| crystal | system | theory | remark | core-level F 1s binding energy (from the vacuum level of the adsorbate-free surface, calibrated to one measured line) [eV] |
|---|---|---|---|---|
| bare (10-10) facet of hexagonal wurtzite ZnO | F atom (bonded to Zn of the surface) of reacted NF3 (split into FN (on O) and 2 × F (on Zn)), surface concentration Γ = 0.75 nm⁻² | PBEsol ΔSCF on r2SCAN+rVV10 geometries | its lab check passed, but had no case like this; other products may be lower; less sure, as electrons probably drifted into a level that the hole pulls down | 688.11 |